Simulation summary

We ran DD-r²SCANH on LiPO3 (space group P4_122, #91) and found that its DD-r²SCANH E_g(min. direct) − E_g(fundamental) is 0.00 eV.